Calculated properties

DFT-PBEsol gives a neutral Cu antisite on the Al site (site 4 of 4) in CuAl₇ [P4/mmm, no. 123] (aluminum-rich, 32 atoms/cell) (remark: doubtful) a defect formation energy of -0.15 eV.

r2SCAN+rVV10 predicts that a neutral Ta vacancy defect in TaOCl₂Br [C2/m, no. 12] (30 atoms per supercell, pure elements as reference) has a defect formation energy of 11.51 eV.

DFT-PBEsol gives a neutral Cu-on-Ga antisite in CuGaSi2O6 [R3] (40-atom cell, from the pure elements) a defect formation energy of 1.86 eV.

r2SCAN+D3(BJ)-ATM predicts that a neutral Zr vacancy defect in Zr₄MoIr₃ [I4/mmm, no. 139] (32 atoms per supercell, pure elements as reference) (remark: doubtful) has a defect formation energy of 3.95 eV.

DFT-PBEsol gives a neutral In antisite on the Y site (14-fold site) in Y₆FeIn₂ [P6̄2m, no. 189] (27 atoms per supercell, pure elements as reference) a defect formation energy of -0.56 eV.

r2SCAN+D3(BJ) gives a neutral Sn antisite on the Se site (site 2 of 3) in Hf₃SnSe₈ [P2/m, no. 10] (24 atoms per supercell, pure elements as reference) a defect formation energy of 2.03 eV.

PET-OMAD-S (machine-learned potential) predicts that a neutral Ca vacancy defect in Ca₂Au₃Zn₄Sn [P4̄m2, no. 115] (30 atoms per supercell, pure elements as reference) has a defect formation energy of 2.99 eV.

DFT-PBEsol gives a neutral Zr antisite on the Al site in ZrAgAl [P31m, no. 157] (27 atoms per supercell, pure elements as reference) a defect formation energy of 2.02 eV.

AM05 gives a neutral Al-on-Zn antisite in ZnAl [P4/nmm] (32-atom cell, Al-rich) (remark: doubtful: it includes the strain energy of another functional's geometry) a defect formation energy of 0.07 eV.

DFT (LDA) predicts that a neutral K vacancy defect in KPdH [Cmcm, no. 63] (36 atoms per supercell, pure elements as reference) (remark: doubtful: it includes the strain energy of another functional's geometry) has a defect formation energy of 2.65 eV.

DFT-PBEsol predicts that a neutral native Pd interstitial in Pd₅ZnP [P4/mmm, no. 123] (28 atoms per supercell, pure elements as reference) has a defect formation energy of 2.06 eV.

PET-OMat-S (machine-learned potential) predicts that a neutral Pt antisite on the Ni site (site 4 of 8) in FePtPd₂Ni₁₂ [Pmm2, no. 25] (32 atoms per supercell, pure elements as reference) has a defect formation energy of -0.09 eV.

DFT-PBEsol predicts that a neutral Mg vacancy defect in MgHfRh₄Zn₂ [P4/mmm, no. 123] (32 atoms per supercell, pure elements as reference) has a defect formation energy of 3.22 eV.

DFT-HSE06 predicts that a neutral Mg antisite on the Ca site in CaMgAu₂ [P4/mmm, no. 123] (32 atoms per supercell, pure elements as reference) (remark: doubtful: it includes the strain energy of another functional's geometry) has a defect formation energy of 0.37 eV.

r2SCAN+rVV10 predicts that a neutral native Pd interstitial in BaPdSbO₆ [P312, no. 149] (27 atoms per supercell, pure elements as reference) has a defect formation energy of -2.58 eV.

mBEEF predicts that a neutral native Sb interstitial in La₂ZrRh₄Sb₃ [P4̄m2, no. 115] (30 atoms per supercell, pure elements as reference) (remark: doubtful: it includes the strain energy of another functional's geometry) has a defect formation energy of 2.41 eV.